First-principles data

| compound | case | method | remark | segregation energy from its most stable form, which pushes one Co off its site into an interstice, in bulk CoSi2 (negative if bound) [eV] |
|---|---|---|---|---|
| interstitial F at the coincidence interface of Si-terminated CoSi2(111) with two sheets of graphene | most stable interstitial site, one solute atom per 1.10 nm², matched at 3:7 surface cells, rotated by 10.9°, graphene strained by 0.1% and 0.1% | r²SCAN+rVV10 | not checked against measurements; an idealized interface, with no sites tried inside the graphene | -2.67 |